{"formula": "BrCuLaNb₂O₇", "sg": "P4/mmm", "xc": "r2SCAN+U", "mean Bader basin volume (La) [Å³]": 17.1, "mean Bader basin volume (Cu) [Å³]": 10.9, "mean Bader basin volume (Nb) [Å³]": 9.3, "mean Bader basin volume (O) [Å³]": 14.1, "mean Bader basin volume (Br) [Å³]": 32.8}
{"formula": "ScZrNi2Sb2", "sg": "I-42d", "xc": "r2SCAN", "field gradient Vzz (Sc) [×10²¹ V/m²]": -0.06, "field gradient's asymmetry (Sc)": 0.00, "quadrupole coupling size (Sc) [MHz]": 0.295, "highest NQR line (Sc) [MHz]": 0.063, "field gradient Vzz (Zr) [×10²¹ V/m²]": 0.18, "field gradient's asymmetry (Zr)": 0.00}
{"formula": "Au₂Si₂Tb", "sg": "I4/mmm", "xc": "r2SCAN", "colour CIELAB (L*)": 76, "colour CIELAB (a*)": -1, "colour CIELAB (b*)": -1, "colour CIELAB (C*)": 1}
{"formula": "GaTi₂Zn", "sg": "Fm-3m", "xc": "r2SCAN", "volume [Å³ per atom]": 15.4}